Formula  Symmetry  System  Method  VBM depth below vacuum [eV]
Na2 Pt1 S2  Immm  (0 1 0)-oriented surface, 13.2 Å film  r2SCAN meta-GGA  4.9
Ag2SnS2Te  Cmc21  (100) surface, 6.1 Å film  HISS  6.5